Compound	Space group	System	Method	Remark	Result
MnFe<sub>2</sub>Co	Imma	-	PBE	-	DOS within ~0.4 eV of E<sub>F</sub> 0.969 states/eV per atom; electron spin polarization in an energy window around E<sub>F</sub> 40.66 %; largest atomic spin magnetic moment 2.480 μB
LiNbS3	R3c	(11-20) surface, 9.5 Å film	HSE06@PBE	-	electron affinity χ 4.65 eV
ordered Sn<sub>0.25</sub>Si<sub>0.75</sub>(010) surface	Fmm2	4.8 Å film, hydrogen-capped	r2SCAN	-	electron affinity χ 3.84 eV
WSTe	Cm	sheet, 2 layers	r2SCAN+rVV10	doubtful	electron affinity χ 3.33 eV